Calculations on the C_Si–H complex near the interface between SiO2 and the polar faces of 4H-SiC (0.8 Å deep in 4H-SiC, interface 1, Si-face (0001) 4H-SiC/SiO2) with r2SCAN (remark: one site in one model; not checked against measurements) yield a binding energy (positive if bound) relative to interstitial H 7.0 Å into the 4H-SiC (Fermi level at the CBM of 4H-SiC) of 2.61 eV.